rev-vdW-DF2 gives Ni_ad on free-standing 1L 2H-MoS2 at ε_biax = −2% (remark: not checked against measurements) a defect formation energy in the neutral charge state, with the Ni chemical potential set by fcc Ni of 1.53 eV.
HSE06 gives Se vacancy filled by NH3 in a freestanding 2H-WSe2 monolayer (remark: the same atoms are lower as another defect; a lower bound, as the guest's own compounds aren't counted; not checked against measurements) a neutral formation energy, W-rich, with N from N2 gas and H from H2 gas of 1.07 eV and a neutral formation energy, Se-rich, with N from N2 gas and H from H2 gas of 2.04 eV.
HSE06 predicts that substitutional Cr on the Mo site with an adjacent H adatom in freestanding single-layer 2H-MoTe2 (remark: the same atoms are lower as another defect; a hybrid suits the metal reservoir poorly; a lower bound, as the guest's own compounds aren't counted; not checked against measurements) has an E_form (neutral, Mo-rich, Cr ref. bcc Cr, H ref. H2 gas) of 1.77 eV and an E_form (neutral, Te-rich, Cr ref. bcc Cr, H ref. H2 gas) of 0.77 eV.
r²SCAN+rVV10 predicts that Sb substituting for S in free-standing monolayer 1T-PtS2 (remark: not checked against measurements) has a neutral defect formation energy (solid antimony and α-sulfur references) of 1.36 eV.